First-principles data

Crystal	Symmetry	Case	Functional	Remark	Result
Hf2Pt9In	#123	In 3d, reference: indium, in space group 139	DFT (r2SCAN)	-	Fermi-level-referenced binding energy (BE) 443.91 eV; core-level shift 0.01 eV; initial-state shift -0.33 eV; final-state contribution to the core-level shift 0.34 eV
BaCuF6	#166	-	DFT (r2SCAN)	has imaginary modes; may be too low, without LO-TO splitting	maximum phonon frequency 629 cm⁻¹